PET-OMAD-S (machine-learned potential) run on ordered Sn0.5Ge0.5S0.5Se0.5 (No. 160) finished: lowest optical phonon at the zone centre (negative if imaginary) = 67.65 cm⁻¹
GGA-PBEsol run on Pb3SnS2Se2 (No. 65) finished: lowest optical phonon at the zone centre (negative if imaginary) = -65.86 cm⁻¹
HSE run on Ti4IrAu (No. 123) finished: lowest optical phonon at the zone centre (negative if imaginary) = 74.16 cm⁻¹
GGA-PBEsol run on CaZrH6 (Fm-3m) finished: lowest optical phonon at the zone centre (negative if imaginary) = -591.3 cm⁻¹, mean electronic relative permittivity = 3.468, long-wavelength refractive index (mean over directions) = 1.862, birefringence (extraordinary less ordinary index) = 0.000
GGA-PBEsol run on GdAuF6 (No. 148) (remark: doubtful: the cells may be in different spin or electronic states, so their differences needn't come from the stated change) finished: lowest optical phonon at the zone centre (negative if imaginary) = 64.69 cm⁻¹
HSE run on PtAu (R-3m) finished: lowest optical phonon at the zone centre (negative if imaginary) = 65.66 cm⁻¹
PET-OMAD-S (machine-learned potential) run on MoAgCu2 (No. 25) finished: lowest optical phonon at the zone centre (negative if imaginary) = 30.27 cm⁻¹
LDA run on Ag2CdSiSSe3 (Cm) finished: lowest optical phonon at the zone centre (negative if imaginary) = 30.18 cm⁻¹
rVV10 run on WF3 (No. 12), ε_biax = +1.6% in the (001) plane finished: lowest optical phonon at the zone centre (negative if imaginary) = 171.3 cm⁻¹
PET-MAD-S 1.6 (machine-learned potential) run on TiSi (No. 123) finished: lowest optical phonon at the zone centre (negative if imaginary) = 220.8 cm⁻¹
GGA-PBEsol run on HfTiMoCu (No. 99) finished: lowest optical phonon at the zone centre (negative if imaginary) = 108.3 cm⁻¹
GGA-PBEsol run on K2LaTlI6 (No. 146) finished: lowest optical phonon at the zone centre (negative if imaginary) = 24.12 cm⁻¹, mean electronic relative permittivity = 3.840, long-wavelength refractive index (mean over directions) = 1.960, birefringence (extraordinary less ordinary index) = 0.004